Simulation summary

40.3ZnO-19.5Ga2O3-14.8In2O3-25.5ZrO2 glass (mol%) by r²SCAN (remark: a learned potential made the glass) => static relative permittivity 15.319
65Al2O3-35B2O3 glass (mol%) by r²SCAN (remark: a learned potential made the glass) => static relative permittivity 6.785
amorphous Zr65N35 by r²SCAN (remark: a learned potential made the glass; some cells are partly ordered; this method failed its lab check) => thermal conductivity at 300 K 3.41 W/(m K), electronic contribution to the thermal conductivity at 300 K 2.83 W/(m K), κ_L(300 K) 0.58 W/(m K)
48.3ZrO2-19.3Ta2O5-18.6Nb2O5-13.8GeO2 glass (mol%) by r2SCAN+rVV10 (remark: a learned potential made the glass; this method failed its lab check; its conductivities tend to be low) => 600 K thermal conductivity by the Allen-Feldman (AF) method 0.958 W/(m K)
C65B35 glass (mass density 2.583 g cm⁻³) by r2SCAN+rVV10 (remark: a learned potential made the glass) => harmonic specific heat at 100 K 0.121 J g⁻¹ K⁻¹, harmonic specific heat at 150 K 0.290 J g⁻¹ K⁻¹, harmonic specific heat at 200 K 0.488 J g⁻¹ K⁻¹, harmonic specific heat at 250 K 0.688 J g⁻¹ K⁻¹, harmonic specific heat at 300 K 0.876 J g⁻¹ K⁻¹, harmonic specific heat at 400 K 1.19 J g⁻¹ K⁻¹
Ge36Si7Sb5Se43.2Te8.8 glass by HSE06 (remark: a learned potential made the glass) => theoretical band gap E_g excluding band-tail states 1.848 eV
Al25Hf12.5O62.5 glass, I_O center, avg. over sites by HSE06 (remark: this method failed its lab check; a learned potential made the glass; the carrier often lies away from the defect) => trap level E_t − E_v (0/+1) 4.87 eV, trap depth E_c − E_t (0/+1) 0.86 eV
amorphous Ge10Te77Se13 by r2SCAN+rVV10 (remark: a learned potential made the glass; this method failed its lab check; its conductivities tend to be low) => 600 K thermal conductivity by the Allen-Feldman (AF) method 0.127 W/(m K)